Computed values

amorphous SiO2 with 4.1×10¹⁴ OH/cm², reaction [C4H10O2Si]H* + Hf(NMe2)4 → [C4H10O2Si]Hf(NMe2)3* + HNMe2 (Hf(NMe2)4 = tetrakis(dimethylamido)hafnium) at a full inhibitor layer of butyltrihydroxysilane (bound by Si(nBu)(OH)3 + H* → SiC4H11O2* + H2O; 2.8 per nm²), less one molecule per cell,, surface cell area 1.45 nm², p = 10 Pa by transition-state theory on ωB97M-V//r2SCAN+rVV10 (remark: not checked against measurements; from a constrained structure, not a true saddle; one patch of a glass that a learned potential made; the slab has a lower form; with estimated vibrations) => lg(k/s⁻¹) for the reaction starting from the adsorbed state, 250 °C 11.8
amorphous Al2O3 with 7.2×10¹⁴ OH/cm², reaction O-H* + Hf(NMe2)4 → O-Hf(NMe2)3* + HNMe2 (Hf(NMe2)4 = tetrakis(dimethylamido)hafnium) at a full inhibitor layer of butylphosphonic acid (bound by BuPO3H2 + OH* → PC4H10O3* + H2O; 5.4 per nm²), less one molecule per cell,, surface cell area 1.11 nm², p = 10 Pa by transition-state theory on optB88-vdW//r2SCAN+rVV10 (remark: not checked against measurements; from a constrained structure, not a true saddle; one patch of a glass that a learned potential made; the reference layer relaxed to a lower form; the slab has a lower form; with estimated vibrations) => lg(k/s⁻¹) for the reaction starting from the adsorbed state, 250 °C -49.9